Computed values

ZrNi4In(100) slab in F-43m, #216; RPBE; non-dissociative NH3 adsorption energy with the RPBE functional -0.89 eV
CaCuSn3(131) slab in Cmmm, #65; RPBE; non-dissociative NH3 adsorption energy with the RPBE functional -0.65 eV
MgZrGa2(111) slab in P4/mmm, #123; RPBE; non-dissociative NH3 adsorption energy with the RPBE functional -0.61 eV
Th5Pb3(10-12) slab in P63/mcm, #193; RPBE; non-dissociative NH3 adsorption energy with the RPBE functional -0.69 eV
Hf2Zr3In3(001) slab in Immm, #71; RPBE; non-dissociative NH3 adsorption energy with the RPBE functional -0.80 eV
Sc6SiS5(10-1) slab in C2/m, #12; RPBE; non-dissociative NH3 adsorption energy with the RPBE functional -0.58 eV
CrNb3S6(0001) slab in P6322, #182; RPBE; non-dissociative NH3 adsorption energy with the RPBE functional -1.09 eV
Ba4Zn3Al(001) slab in Pmm2, #25; RPBE; non-dissociative NH3 adsorption energy with the RPBE functional -0.40 eV